F-terminated wurtzite ZnO(10-10) with 11.9 F/nm², reaction Zn(THF)2* + 2 F* → Zn vacancy + ZnF2(THF)2(g) at a top Zn atom (originally bonded to 4 F and 1 O), A = 1.34 nm² per surface cell
functional: RPBE//r2SCAN+rVV10
remark: not checked against measurements; the surface is metastable, as it has a lower form
E_des of the etch product: 0.56 eV

fluorinated α-Al2O3(0001), with 10.2 F per nm², reaction AlI* + 2 F* → Al vacancy + AlF2I(g) at a top Al atom (originally bonded to 3 F and 3 O), in a rebuilt form of the surface, 1.37 nm² cell
functional: HSE06-D3(BJ)//r2SCAN+rVV10
remark: not checked against measurements; the starting site has a lower form; the surface has many rebuilt forms, and lower ones may exist
E_des of the etch product: 4.75 eV

F-covered bixbyite In2O3(111) with 3.4 F atoms per nm², reaction In(NMe2)3* → In vacancy + In(NMe2)3(g) at a top In atom (originally bonded to 3 O and 3 F), A = 1.78 nm² per surface cell
functional: ωB97M-V//r2SCAN+rVV10
remark: not checked against measurements; a state may be metastable
E_des of the etch product: 5.15 eV

LaF3(0001) slab, reaction LaCl* + 2 F* → La vacancy + LaF2Cl(g) at a top La atom (originally bonded to 9 F), A = 1.33 nm² per surface cell
functional: HSE06-D3(BJ)//r2SCAN+rVV10
remark: not checked against measurements
E_des of the etch product: 6.11 eV

FeCl2(10-14), reaction Fe(PMe3)2* + 2 Cl* → Fe vacancy + FeCl2(PMe3)2(g) at a top Fe atom (originally bonded to 5 Cl), 1.50 nm² cell
functional: RPBE//r2SCAN+rVV10
remark: not checked against measurements; includes a rearrangement of the surface; its electronic state is in doubt; the vacancy's form may be peculiar to r2SCAN+rVV10
E_des of the etch product: -1.49 eV

surface site with coordination number 5 on α-AlF3(01-12), reaction Al(TMEDA)* + 3 F* → Al vacancy + AlF3(TMEDA)(g) (TMEDA = tetramethylethylenediamine) at a top Al atom (originally bonded to 5 F), A = 1.92 nm² per surface cell
functional: RPBE//r2SCAN+rVV10
remark: not checked against measurements
E_des of the etch product: 2.14 eV

HfF4(100) slab, reaction HfBr3* + F* → Hf vacancy + HfFBr3(g) at a top Hf atom (originally bonded to 6 F), A = 1.52 nm² per surface cell
functional: RPBE//r2SCAN+rVV10
remark: not checked against measurements; a state may be metastable
E_des of the etch product: -0.59 eV

HfF4(100) with one added HfF4 unit, reaction Hf(C2H5)* + 3 F* → HfF3(C2H5)(g) at the added Hf atom (originally bonded to 6 F), 1.52 nm² cell
functional: ωB97M-V//r2SCAN+rVV10
remark: not checked against measurements
E_des of the etch product: 2.10 eV